r²SCAN gives Zr5Ta (space group Cm) an interband ε_2 at 0.5 eV of 126, an interband ε_2 at 0.75 eV of 76, an interband ε_2 at 1 eV of 51, an interband ε_2 at 1.25 eV of 36, an interband ε_2 at 1.5 eV of 25 and an interband ε_2 at 2 eV of 19.